crystal & symmetry & case & functional & remark & defect formation energy [eV] \\
\hline
NiC$_{2}$N$_{2}$S$_{2}$ & C2/m, monoclinic & V$_\text{N}^{0}$, 42-atom cell, from the pure elements & rVV10 & - & 1.88 \\
cesium zinc silicide (Cs$_{2}$ZnSi) & Cmcm, orthorhombic & V$_\text{Si}^{0}$, 32-atom cell, from the pure elements & r2SCAN+D4 & - & 1.80 \\
lead cadmium sulfide (Pb$_{4}$Cd$_{3}$S$_{7}$) & Cm, monoclinic & Cd$_\text{Pb}^{0}$ (site 3 of 4), 42-atom cell, from the pure elements & DFT-HSE06 & doubtful: it includes the strain energy of another functional's geometry & -0.10 \\
ordered HfS$_{0.5}$Se$_{1.5}$ & P3m1, trigonal & Se$_\text{S}^{0}$, 24-atom cell, from the pure elements & revTPSS & doubtful: it includes the strain energy of another functional's geometry & 0.33 \\
tungsten oxide (WO$_{3}$) & P6$_{3}$/mcm, hexagonal & V$_\text{O}^{0}$ (next to 1 W), 24-atom cell, O-rich & DFT-PBEsol & - & 4.44 \\
Ti-Ag-Al compound TiAg$_{2}$Al$_{9}$ & P4/mmm, tetragonal & V$_\text{Al}^{0}$ (site 2 of 4), 48-atom cell, from the pure elements & DFT-r2SCAN & - & 0.32 \\
TiTa2Mo5 & I4/mmm & neutral Ti-on-Mo antisite (next to 8 Mo), 32-atom cell, from the pure elements & DFT-r2SCAN & - & 0.12 \\
V3Pd2 & I4/mmm & neutral O interstitial, 25-atom cell, from the pure elements & DFT-HSE06 & doubtful: it includes the strain energy of another functional's geometry & -0.20 \\